Simulation summary

According to r2SCAN+rVV10, the reaction B-O + H2O → B-OH + H-O of one molecule with one B-O bond in BPSG dielectric containing three boron and two phosphorus atoms per 14 silicon atoms (represented by Si$_{28}$B$_6$P$_4$O$_{75}$) (final state of the reaction at a single representative bond with d(B–O) = 1.35 Å, ∠B–O–Si = 142°, attacked B bonded to 3 O, leaving O to 1 B + 1 Si) (remark: the glass is a bond-switching model) has a B–O distance (attacked atom to leaving atom) of 2.56 angstrom, a distance of the molecule's oxygen atom from the attacked boron atom of 1.35 angstrom, an internuclear distance r from the transferred H to the O of the attacking molecule of 3.55 angstrom and an internuclear distance r from the migrating H to the leaving-group O of 0.97 angstrom.
According to r2SCAN+rVV10, the reaction B-O + NH3 → B-NH2 + H-O of one molecule with one B-O bond in BSG (Si$_{30}$B$_8$O$_{72}$, B:Si = 4:15) (at one 1.37 Å bond picked for a low transition state, with the attacked B bonded to 3 O, and the leaving O to 1 B and 1 Si at an angle of 124° to the bond, in the product) (remark: the glass is a bond-switching model) has a B–O distance (attacked atom to leaving atom) of 3.13 angstrom, a distance of the molecule's nitrogen atom from the attacked boron atom of 1.43 angstrom, an internuclear distance r from the transferred H to the N of the attacking molecule of 1.81 angstrom and an internuclear distance r from the migrating H to the leaving-group O of 0.98 angstrom.